First-principles data

According to DFT (r2SCAN), Rb2HOCl (P2_1/m, No. 11) has an effective mass of electrons of 0.44 m_e.

According to WC, Ba3STe2 (I4/mmm, No. 139) (remark: doubtful) has an effective mass of electrons of 0.39 m_e.

At the hybrid DFT (HSE06) level, InGa2Al2N5 (R3m, No. 160) shows an effective mass of electrons of 0.24 m_e.

At the rVV10 level, NaCdI3 (C2/m, No. 12) shows an effective mass of electrons of 0.26 m_e.

According to DFT (r2SCAN), Li6AsP (P-3m1, No. 164) (2 + 2 superlattice) has an effective mass of electrons of 0.30 m_e.

At the OFR2 level, KAlS2 (I-4m2, No. 119) shows an effective mass of electrons of 0.42 m_e.

At the DFT (r2SCAN) level, Sr2BiSbO6 (R-3) shows an effective mass of electrons of 0.47 m_e.

At the r²SCAN+rVV10 level, Cd4MnSe2Te3 (Imm2, No. 44) (remark: not the ground state) shows an effective mass of electrons of 0.09 m_e.

At the MS0 level, Cs2K3LiF6 (C2, No. 5) shows an effective mass of electrons of 0.61 m_e.

At the DFT (LDA) level, AgCuAl2S4 (I-42m) shows an effective mass of electrons of 0.21 m_e.

At the DFT (LDA) level, Li3LuBr6 (R3, No. 146) (remark: doubtful) shows an effective mass of electrons of 1.64 m_e.

According to mBJ, Mg3MoAs4 (Pmn2_1, No. 31) has an effective mass of electrons of 1.01 m_e.

At the r²SCAN+rVV10 level, Cs2Hg3Pb2S8 (P-1, No. 2) shows an effective mass of electrons of 0.49 m_e.

According to DFT-PBEsol, CaHfV2O8 (I-4m2, No. 119) has an effective mass of electrons of 0.94 m_e.

According to hybrid DFT (HSE06), In3GaSbAs3 (R3m, No. 160) has an effective mass of electrons of 0.02 m_e.

According to DFT (r2SCAN), CaCdZn5Se7 (R3m) has an effective mass of electrons of 0.14 m_e.